DFT results

1. Rb5TlSe4 in Pmmn, (121) surface: r2SCAN+rVV10 surface energy 0.31 J/m2
2. tetragonal Ru₂BeGe (ruthenium beryllium germanide) in P4/mmm, No. 123: r2SCAN+rVV10 magnetic moment 0.00 μB/atom